alpha-aluminum oxide [R$\bar{3}$c], point defect Al$_\text{i}$, total magnetization (μB): 1 for q = 0, 0 for q = -1, metastable minimum for q = 0
functional: r2SCAN meta-GGA
generalized coordinate change ΔQ, charge states 0/-1: 1.80 amu^½ Å
ΔR$_{max}$ between charge states 0 and -1: 0.21 Å